| formula | symmetry | system | method | remark | result |
|---|---|---|---|---|---|
| rhombohedral Ag1 As1 O3 | R3m, no. 160 | - | GGA-PBE | without LO-TO splitting | highest optical phonon frequency at Γ 860 cm⁻¹ |
| cubic Al2 Rh1 Ru1 | Fm-3m, no. 225 | - | GGA-PBE | - | mass density 7.949 g/cm3; mean nearest-neighbor separation 2.596 angstrom; cell parameter a 5.996 angstrom; avg. NN distance at the Rh site (8 neighbors) 2.596 angstrom |
| orthorhombic Al2 As3 Ga1 | Cmcm, no. 63 | - | GGA-PBE | - | cell parameter a 4.310 angstrom; b-axis lattice constant 22.25 angstrom; c-axis length 5.747 angstrom; mass density 4.199 g/cm3; mean nearest-neighbor separation 2.477 angstrom; distance from gallium to the closest atom in its first coordination shell 2.490 angstrom |
| orthorhombic O3 Sr1 Ti1 | Imma, no. 74 | -0.8% biaxial strain in the (001) plane | DFT-LDA | - | harmonic mean of the directional hole effective masses 1.426 mₑ; energy relative to the unstrained structure 1.779 meV atom⁻¹; average in-plane stress (tensile positive) -3.134 GPa |